DFT results

| formula | symmetry | system | theory | result |
|---|---|---|---|---|
| HfPt₆Ag | P4/mmm | - | DFT (PBEsol) | density of states within about 0.4 eV of the Fermi energy 0.768 states/eV per atom |
| Fe₃Ge | Pm3̄m | substitutional Re impurity at the Fe site, dopant: Re, 16.7% | HISS | density of states within about 0.4 eV of the Fermi energy 0.228 states/eV per atom; electron spin polarization in an energy window around EF -9.40 %; net spin magnetisation per cell 14.84 μB; largest local spin magnetic moment μ_spin 3.166 μB |
| CuAg₅ZnO₈ | Immm | - | GAM | density of states within about 0.4 eV of the Fermi energy 0.526 states/eV per atom; ΔH_mix relative to Cu₆ZnO₈ (Fm3̄m) and Ag₆ZnO₈ (Fm3̄m) -1.992 meV per atom |
| Sc₃Au₂CuZn₃ | P31m | - | DFT (PBEsol) | density of states within about 0.4 eV of the Fermi energy 0.665 states/eV per atom |
| MgHfPtPd | F4̄3m | neutral Pt-on-Hf antisite, 32-atom host supercell | DFT-LDA | density of states within about 0.4 eV of the Fermi energy 0.525 states/eV per atom |
| GaAl₃N₃P | Cm | substitutional Mg impurity at the Al site (site 4 of 6), 1 out of 18 | DFT (PBEsol) | density of states within about 0.4 eV of the Fermi energy 0.074 states/eV per atom |
| Pd5Pt7Al4 | Amm2 | - | TM | density of states within about 0.4 eV of the Fermi energy 0.577 states/eV per atom; ΔH_mix relative to Pt₃Al (P4/mbm) and Pd₃Al (P4/mbm) -5.112 meV per atom |
| HfW₃C₄ | P1̄ | - | r²SCAN+SOC | density of states within about 0.4 eV of the Fermi energy 0.338 states/eV per atom |
| La₂Te₅ | P2₁/m | - | MVS | density of states within about 0.4 eV of the Fermi energy 0.201 states/eV per atom |
| Au6InSn3 | Cmc21 | - | optPBE-vdW | density of states within about 0.4 eV of the Fermi energy 0.357 states/eV per atom |
| Hf₄SnC₂Bi | P6̄m2 | neutral Bi-on-Hf antisite (site 1 of 2), 32-atom host supercell | rev-vdW-DF2 | density of states within about 0.4 eV of the Fermi energy 0.407 states/eV per atom |
| Sr₃Rh₈B₆ | Fmmm | neutral Rh vacancy defect (site 3 of 3), 34-atom host supercell | HSE06 hybrid DFT | density of states within about 0.4 eV of the Fermi energy 0.214 states/eV per atom |
| LaYS2 | R-3m | - | HSE06 hybrid DFT | density of states within about 0.4 eV of the Fermi energy 0.396 states/eV per atom |
| CaAg₄P₂ | Cmmm | neutral P vacancy defect, 35-atom host supercell | DFT (PBEsol) | density of states within about 0.4 eV of the Fermi energy 0.246 states/eV per atom |
| Mg12Zn2AlGa | P4/mmm | - | OFR2 | density of states within about 0.4 eV of the Fermi energy 0.373 states/eV per atom |
| Ti₃TaMo₈ | Immm | - | HSE06 hybrid DFT | density of states within about 0.4 eV of the Fermi energy 0.607 states/eV per atom |